Calculated properties

amorphous In2O3 (a-In2O3), In atom (bonded to 6 O; 3.24 Å from the defect) at two interstitial H from a split H2 (charge 0; as one H on metal and a hydroxyl; the metals nearest to either H are In at 1.7 Å, In at 2.7 Å, In at 2.8 Å, In at 2.9 Å and In at 3.2 Å) by r2SCAN meta-GGA (remark: not checked against measurements; a learned potential made the glass; includes a lasting rearrangement of the glass; with the core hole its sign may differ) -> initial-state In 1s core-level binding energy shift relative to the In average in the defect-free film 0.12 eV, defect-induced initial-state shift in the In 1s binding energy of the same atom -0.16 eV